Formula	Method	E_form [eV atom⁻¹]	experiment
B1 ZrN	PBE	-2.0	formation enthalpy -368.4 kJ/mol (B1)